Task: estimate the r²SCAN result for Cs₆S₂ICl in No. 187.
Answer: calculated band gap 2.17 eV

Q: What does GGA-PBEsol give for ScYCe₂O₆ in No. 156 (sheared by +1.5% between the [0001] and [11̄00] axes)?
A: The mean distance to the nearest neighbour is 2.227 Å, the shortest distance from O to its first shell of neighbours is 2.021 Å and the longest distance from O to its first shell of neighbours is 3.036 Å.

Task: estimate the GGA-PBE result for HfPdO₃ in No. 148 (uniaxial strain ∥ [0001]: +1%).
Answer: lattice constant a 5.475 Å, lattice constant c 14.93 Å, density 8.558 g/cm³, mean distance to the nearest neighbour 2.085 Å, shortest distance from Hf to its first shell of neighbours 2.039 Å and longest distance from Hf to its first shell of neighbours 2.190 Å

Task: estimate the r²SCAN result for Mg₇Li in No. 187.
Answer: volume 22.1 Å³ per atom

Q: What does Tersoff (force field) give for Ge₂Si in No. 119 (-1% equibiaxial strain in (001))?
A: The volume is 21.4 Å³ per atom.

Task: estimate the GGA-PBEsol result for a freestanding sheet of Ta₃Se₂S₄ (remark: doubtful: it includes the strain energy of another functional's geometry).
Answer: energy of formation -1.01 eV per atom

Task: estimate the GFN1-xTB (tight binding) result for AlB₇As₈ in No. 44.
Answer: volume 17.3 Å³ per atom

Q: What does GGA-PBEsol give for Nb₃TaN₄ in No. 44 (-2.4% equibiaxial strain in (001))?
A: The volume is 10.1 Å³ per atom.